Simulation summary

At the HSE level, Li2SrP4O12 [P1] shows a calculated electronic band gap of 7.33 eV.
At the r²SCAN level, Sc2Pt5In4 [P-3m1, No. 164] shows a formation enthalpy of -0.86 eV per atom.
Measurements on RbI (Fm-3m) find a formation enthalpy of -1.701 eV/atom (rock-salt, 298 K). According to GGA-PBE, rock-salt rubidium iodide [Fm-3m, No. 225] has a formation enthalpy of -1.52 eV per atom.
At the r2SCAN+U level, Mn2O3(OH) [P21/m, No. 11] shows a cell volume per atom of 8.9 A^3/atom.